| Compound | Space group | System | Functional | Remark | Result |
|---|---|---|---|---|---|
| LiNbO3-type MgTiO3 | R3c | (11-20) slab, outermost layer O, subsurface O and O | DFT-r2SCAN | - | surface energy 1.6 J/m2 |
| orthorhombic ZnSiN2 | Pna21 | N vacancy, site 4a at 0.11 0.15 0.41 | r2SCAN with HSE06 band edges | further charges may be stable | transition level above valence band (-1/-2) 4.66 eV; transition level below conduction band (-1/-2) 0.19 eV |
| huntite-type YSc3(BO3)4 | - | (10-11) slab, outermost layer 2 O, subsurface Sc, from the bulk band edges | DFT-HSE06 | - | electron affinity 1.5 eV |
| KVO2(SO4)·3H2O | P2_1 | (100) slab, outermost layer O, subsurface H, 2 O and S | DFT-r2SCAN | - | surface energy 0.3 J/m2 |
| Ba3(AsO4)2 | R-3m | hydrogen interstitial (H_i) | DD-RSH-CAM | - | transition level above valence band (+1/-1) 5.89 eV; transition level below conduction band (+1/-1) 2.43 eV |
| Sr2YAlTe5 | Cmc2_1 | strontium vacancy (V_Sr), site 4a: 0 0.12 0 | r2SCAN+rVV10 with HSE06 band edges | further charges may be stable | unpaired electrons (charge +2) 0.00; unpaired electrons (charge 0) 0.00; unpaired electrons (charge -1) 1; unpaired electrons (charge -2) 0.00 |
| MgZnSe2 | P3m1 | magnesium vacancy (V_Mg) | r2SCAN+rVV10 with HSE06 band edges | - | zero phonon line (electron capture at charge -1) 1.22 eV; relaxation energy (electron capture at charge -1) 0.37 eV; mean phonon energy (electron capture at charge -1) 27 meV; lower bound on the Huang Rhys factor (electron capture at charge -1) 13.8; classical barrier to nonradiative capture (electron capture at charge -1) 0.47 eV; emission peak if radiative (electron capture at charge -1) 0.84 eV |
| AgNO3 | R3c | fluorine at the oxygen position (F_O) | r2SCAN with HSE06 band edges | - | zero phonon line (electron capture at charge 0) 2.04 eV; relaxation energy (electron capture at charge 0) 0.62 eV; mean phonon energy (electron capture at charge 0) 56 meV; classical barrier to nonradiative capture (electron capture at charge 0) 0.81 eV; emission peak if radiative (electron capture at charge 0) 1.42 eV; emission width at 300 K (electron capture at charge 0) 0.49 eV |
| SrCaSeS | R3m | (21-34) slab, outermost layer SrCaSeS, subsurface SrCaSeS, from the bulk band edges | DFT-HSE06 | - | electron affinity 2.0 eV |
| Cd3(AsO4)2 | P2_1/c | indium at the cadmium position (In_Cd), crystallographic site 4e, x/a = 0.05, y/b = 0.12, z/c = 0.16 | DFT-HSE06 | - | transition level above valence band (+1/0) 3.47 eV; transition level below conduction band (+1/0) 0.04 eV |
| HfO2 | - | N migration by the vacancy mechanism, polar orthorhombic, on O's site, paired with a vacancy of O, charge -1 | RPA+ on r2SCAN's orbitals | The program warned of excitonic_instability at the lowest form or on the highest hop, so an electronic state may not be the lowest; At the highest saddle the closed shell isn't the lowest electronic state; If the spin changes on the way, to 2 unpaired electrons, the barrier in HSE06 could be as low as 3.03 eV; r2SCAN's gap at that k-point is only 0.30 eV in one structure, and the RPA is unsure at small gaps; this method missed its lab check | migration barrier (along [0 0 1]) 2.92 eV |
| Y5Bi4Se | I4/m | (001) slab, outermost layer Y5Bi4Se, subsurface Y5Bi4Se | r2SCAN+rVV10 | - | work function 3.6 eV |
| BaNb4O6 | P4/mmm | neutral niobium vacancy (V_Nb), Wyckoff 2e, x = 0, y = 0.5, z = 0.5, niobium-rich growth conditions | DFT-r2SCAN | - | formation energy 2.6 eV |
| Ca5MgIn4 | P4/mmm | (100) slab, outermost layer MgIn3 (out of MgIn4), subsurface 5 Ca | DFT-r2SCAN | - | work function 3.8 eV |
| alpha-BeI2 | Ibam | interstitial Cu, in equilibrium with the phases into which the crystal would decompose | r2SCAN+rVV10 with HSE06 band edges | - | formation energy with Fermi level in mid gap 2.25 eV |
| Ta2RhS6 | C2/m | (20-1) surface, ending in S over 2 S | r2SCAN+rVV10 | - | outer atoms move out from slab middle (S) 0.02 Å |